Computed values

We ran hybrid DFT (HSE06) on CuNiO₂ [Pmmm] (-1% uniaxial strain parallel to [010]) and found that its theoretical bandgap energy is 0.0 eV. When CuNiO2 (phase not stated) is measured, the band gap is 2.4 eV (sol-gel film on p-Si).
We ran DFT-PBEsol on MgIn₂SiN₄ [I-42m] (+1.6% (001) biaxial strain) and found that its theoretical direct band gap is 1.437 eV.
We ran MS-B86bl on Ga3Al2N4P [R3m] (+2.4% uniaxial strain along [0001]) and found that its theoretical bandgap energy is 0.0 eV.
We ran r²SCAN0 on In2Ga2PSb3 [P3m1] (remark: doubtful) and found that its theoretical bandgap energy is 0.5 eV.
When CaAuAs [P-6m2] (+1.2% uniaxial strain along [1-100]) is calculated with DFT (r2SCAN), the volume per atom is 23 A^3/atom.
When Al₃B₂As₅ [I-4m2] is calculated with DFT (r2SCAN), the volume per atom is 19 A^3/atom.
When InGaAl₄Se₆ [Cm] (sheared by +2.25% between the [010] and [001] axes) is calculated with HSE06+D3, the theoretical direct band gap is 2.518 eV, the E_strained − E_unstrained is 0.344 meV per atom and the shear stress τ is 0.192 GPa.
When ZnNi5 [Cmmm] is calculated with rVV10, the volume per atom is 11 A^3/atom.
We ran DFT (r2SCAN) on CsCrS₂ [Immm] (ferromagnetic (100) sheets with alternating magnetization) and found that its D_calc is 3.376 g/cc and its mean nearest-neighbour distance is 2.568 angstrom.
When In₂TiF₆ [P-3m1] (+2.4% uniaxial strain parallel to [1-100]) is calculated with WC, the E_strained − E_unstrained is 0.357 meV per atom and the σ_uniaxial (tensile > 0) is 0.354 GPa.
We ran DFT-PBEsol on V₄N₃ [R-3m] (keeping the Ti₄N₃ lattice) and found that its near-Fermi-level density of states (DOS, window half-width ≈ 0.2 eV) is 0.674 states/eV per atom.
When Pb2ZrO2Se2 [I4/mmm] is calculated with mBEEF, the conduction-band effective mass is 0.36 m0.